Simulation summary

rhombohedral Ge3SiC (R3m, no. 160), -3% uniaxial strain along [0001] by GFN1-xTB (tight binding) -> energy relative to the unstrained structure 8.304 meV/atom, uniaxial stress (+ tensile, − compressive) -4.559 GPa
W6Mo (R-3), +4.5% biaxial strain in the (0001) plane, other dimensions held by MACE-MPA-0 (machine-learned potential) -> energy relative to the unstrained structure 129.0 meV/atom, ⟨σ_∥⟩ (tension positive) 24.85 GPa
orthorhombic TiNbSi4 (Amm2, no. 38), -3% biaxial strain in the (001) plane by MACE-MPA-0 (machine-learned potential) -> energy relative to the unstrained structure 31.09 meV/atom, ⟨σ_∥⟩ (tension positive) -11.76 GPa
ZrO2 (P42/nmc), -1.5% biaxial strain in the (001) plane by MACE-MPA-0 (machine-learned potential) -> energy relative to the unstrained structure 8.390 meV/atom, ⟨σ_∥⟩ (tension positive) -7.748 GPa
orthorhombic YSc4N5 (Immm, no. 71), +3% shear strain between [100] and [010] by PET-OMAD-S (machine-learned potential) -> energy relative to the unstrained structure 4.987 meV/atom, τ 4.479 GPa
In2Al2N3As (Pm), +1.12% shear strain between [100] and [010] by PET-MAD-S 1.6 (machine-learned potential) -> energy relative to the unstrained structure 0.329 meV/atom, τ 0.597 GPa
rhombohedral Ti4WC5 (R-3m, no. 166), +1.6% biaxial strain in the (0001) plane, other dimensions held by MACE-MPA-0 (machine-learned potential) -> energy relative to the unstrained structure 11.06 meV/atom, ⟨σ_∥⟩ (tension positive) 10.39 GPa
trigonal PbGe7 (P3m1, no. 156), +3.6% uniaxial strain along [1-100] by PBE (remark: doubtful) -> energy relative to the unstrained structure 8.501 meV/atom
trigonal CoPtCu (P3m1, no. 156), -1.6% biaxial strain in the (0001) plane by EAM (force field) -> energy relative to the unstrained structure 6.488 meV/atom, ⟨σ_∥⟩ (tension positive) -5.397 GPa
monoclinic CSi7 (Cm, no. 8), +1.5% biaxial strain in the (001) plane by PET-OMat-S (machine-learned potential) -> energy relative to the unstrained structure 4.980 meV/atom, ⟨σ_∥⟩ (tension positive) 2.977 GPa
rhombohedral InAlPBi (R3m, no. 160), -1.5% biaxial strain in the (0001) plane by PBEsol -> energy relative to the unstrained structure 4.611 meV/atom, ⟨σ_∥⟩ (tension positive) -1.764 GPa
rock-salt lanthanum phosphide (Fm-3m, no. 225), -3% biaxial strain in the (001) plane by PET-OMAD-S (machine-learned potential) -> energy relative to the unstrained structure 30.69 meV/atom, ⟨σ_∥⟩ (tension positive) -6.685 GPa
rhombohedral MgZn4S3Se2 (R3m, no. 160), -1.2% uniaxial strain along [1-100] by PET-MAD-S 1.6 (machine-learned potential) -> energy relative to the unstrained structure 0.797 meV/atom, uniaxial stress (+ tensile, − compressive) -0.975 GPa
orthorhombic Ni3Au2Cd3 (Pmmm, no. 47), +1.6% biaxial strain in the (001) plane, other dimensions held by PBE -> energy relative to the unstrained structure 6.171 meV/atom, ⟨σ_∥⟩ (tension positive) 3.698 GPa
orthorhombic NbWO4 (Cmmm, no. 65), +0.75% uniaxial strain along [100] by PET-OMAD-S (machine-learned potential) -> energy relative to the unstrained structure 1.232 meV/atom, uniaxial stress (+ tensile, − compressive) 4.581 GPa
trigonal InGa3Se3S (P3m1, no. 156), +0.8% biaxial strain in the (0001) plane by LDA -> energy relative to the unstrained structure 1.005 meV/atom, ⟨σ_∥⟩ (tension positive) 0.836 GPa
monoclinic PtPdNi2 (C2/m, no. 12), +2% uniaxial strain along [100], other dimensions held by SevenNet-l3i5 (machine-learned potential) -> energy relative to the unstrained structure 4.863 meV/atom, uniaxial stress (+ tensile, − compressive) 5.601 GPa
PbGe5 (C2/m), +3% uniaxial strain along [100] by WC (remark: doubtful) -> energy relative to the unstrained structure 5.721 meV/atom
rutile stannic oxide, -1% biaxial strain in the (110) plane by SevenNet-0 (machine-learned potential) -> energy relative to the unstrained structure 3.574 meV/atom, ⟨σ_∥⟩ (tension positive) -4.647 GPa
monoclinic ordered Ge0.125Si0.875 (Cm, no. 8), +3.6% biaxial strain in the (001) plane, other dimensions held by PBEsol -> energy relative to the unstrained structure 33.54 meV/atom, ⟨σ_∥⟩ (tension positive) 6.778 GPa
orthorhombic In6AlAs4Sb3 (Imm2, no. 44), -0.5% biaxial strain in the (001) plane by PBE+D3(BJ) -> energy relative to the unstrained structure 0.320 meV/atom, ⟨σ_∥⟩ (tension positive) -0.337 GPa
hexagonal Zn2Sc2O5 (P63/mmc, no. 194), -2.25% biaxial strain in the (11-20) plane, other dimensions held by PBE (remark: doubtful) -> energy relative to the unstrained structure 13.61 meV/atom
cubic Co3InN (Pm-3m, no. 221), -1% uniaxial strain along [111] by SevenNet-l3i5 (machine-learned potential) -> energy relative to the unstrained structure 0.340 meV/atom, uniaxial stress (+ tensile, − compressive) -0.950 GPa
rhombohedral YLuO3 (R3c, no. 161), +1.5% uniaxial strain along [11-20], other dimensions held by PBE0 (remark: doubtful: it includes the strain energy of another functional's geometry) -> energy relative to the unstrained structure -0.957 meV/atom